formula & space group & system & method & typical Ga–Ga NN distance [Å] & typical dNN(Ga→Ti) [Å] & typical dNN(Ga→Si) [Å] & typical Ti–Ti NN distance [Å] & typical dNN(Ti→Si) [Å] & typical Si–Si NN distance [Å] \\
\hline
titanium disilicide & Fddd, No. 70 & random substitution of silicon by gallium, 2.9 defects per 100 lattice sites, i.e. 4% of the Si sublattice & PBEsol & 4.81 & 2.58 & 2.56 & 3.15 & 2.54 & 2.52 \\